DFT results

* Co2 Pd1 Se12 Ta4, neutral Se monovacancy (site 6 of 6) in a sheet, supercell size: 38 atoms: HISS calculated E_gap (HOMO-LUMO) 0.076 eV
* Br6 Re1 Tl2 [C2/m, No. 12], sheet, 1 monolayer: rVV10 (remark: not the ground state) conduction-band effective mass 0.88 m0
* Cs4Na4Tl4BiSb3 [R3m]: HSE06 heat of formation -0.34 eV atom⁻¹
* Al1 C2 Sb1 Zr4 [P-6m2, No. 187]: r2SCAN calculated electronic band gap 0.00 eV
* (010) Lu1 O6 Sc1 Y2 surface [P2_1/c, No. 14], film thickness 5.5 Å: PBEsol calculated min. direct gap 3.251 eV
* Hf2 Se6 Ta1 [R-3, No. 148]: r2SCAN+rVV10 (remark: doubtful: it includes the strain energy of another functional's geometry) heat of formation -1.30 eV atom⁻¹
* In1 O6 Sc1 Zn3 [R3m, No. 160], neutral O monovacancy (site 4 of 6), pure-element reservoirs, 33-atom supercell: WC (remark: doubtful: it includes the strain energy of another functional's geometry) defect formation enthalpy ΔH_f 6.21 eV
* Al2 Ti1 [Cmmm, No. 65]: MS-PBEl N(E) within ~0.4 eV of E_F 0.458 states/eV per atom
* Y6GeTe3Se2 [C2/m], Br substituting for Te (site 1 of 2), 1 in 9: r2SCAN unit cell dimension a 7.269 Å, b-axis lattice constant 12.56 Å, c lattice constant 7.468 Å, mean dopant–neighbour distance over the 6 closest atoms 3.208 Å, change in average atomic volume -0.345 %
* Bi4 Pd1 Rh1 [P4/mmm, No. 123]: r2SCAN+rVV10+SOC N(E) within ~0.4 eV of E_F 0.495 states/eV per atom
* Co1 Rh1 Ta1 Zn1 [F-43m, No. 216]: PET-OMat-S (machine-learned potential) lowest Γ-point phonon frequency excluding acoustic modes (imaginary reported as negative) 158.0 cm^-1
* TaRhAl2 [P4/mmm]: PBEsol N(E) within ~0.4 eV of E_F 0.332 states/eV per atom
* Pd4 Pt2 Sc7 Ta1 Zn2 [R3m, No. 160], well-separated dopants: HSE06 (remark: doubtful: it includes the strain energy of another functional's geometry) energy of the pair relative to the two isolated defects -0.451 eV
* (010) O7 Sc2 Zr2 surface [C2/m, No. 12], film thickness 4.4 Å: HSE12 VBM depth below vacuum 7.29 eV
* 2H-NbTe2 [P6_3/mmc, No. 194], sheet, 3 ML: HSE06+D3(BJ) E_vac − E_F 5.30 eV
* SrMgZnGa2 [I-4m2], (100) surface, 8.7 Å film: PBEsol surface energy per unit area 0.96 J m-2
* (11-20) Co1 Ir2 Zn1 surface [R3m, No. 160], film thickness 8.1 Å: HSE06 E_vac − E_F 4.33 eV
* As3 In7 Sb4 [Cm, No. 8], neutral In monovacancy (site 6 of 7), pure-element reservoirs, 42-atom supercell: LDA (remark: doubtful: it includes the strain energy of another functional's geometry) defect formation enthalpy ΔH_f 2.41 eV
* Pd13 Te3 [Fd-3m, No. 227], Br incorporated on the Te sublattice (site 2 of 2), 1 out of 6: optB88-vdW N(E) within ~0.4 eV of E_F 0.643 states/eV per atom
* Ga2NAs [R3m], (11-20) surface, 3.6 Å film: PBEsol surface energy per unit area 0.25 J m-2
* Ba1 Cu1 Sb1 Se3 [P2_1/m, No. 11]: PBEsol conduction-band effective mass 0.25 m0
* Bi1 In1 Mn2 Pd4 [C2/m, No. 12]: PBEsol calculated electronic band gap 0.00 eV
* Au1 Ir1 Ti1 [C2/m, No. 12], Ag incorporated on the Ir sublattice, 1 out of 12: SOGGA N(E) within ~0.4 eV of E_F 0.564 states/eV per atom
* Al8 Ca1 Cu4 [C2/m, No. 12], Hg incorporated on the Al sublattice (14-fold site), 1 out of 16: r2SCAN+SOC N(E) within ~0.4 eV of E_F 0.217 states/eV per atom